InGaZnO4 in the amorphous phase, Ga atom (with a share of the trapped electrons; neighbours O at 1.86, 1.89 and 1.91 Å; nearest metal Ga at 2.71 Å; 1.53 Å from the defect) at an O vacancy (charge 0; the missing O was bonded to 1 In, 2 Ga and 1 Zn; nearest metals Ga at 1.5 Å, Ga at 1.7 Å, Zn at 2.2 Å, In at 2.4 Å and Ga at 3.5 Å) by r2SCAN (remark: a learned potential made the glass) => gain of s electrons in the atom's sphere (relative to the same atom without the defect) 0.07